InGa4As2Sb3 (space group R3m), +3% biaxial strain in the (0001) plane; PBEsol (remark: doubtful); density of states within about 0.2 eV of the Fermi level 0.042 states/eV per atom
BaSbBr (space group #69); revPBE+D3(BJ); density of states within about 0.2 eV of the Fermi level 0.602 states/eV per atom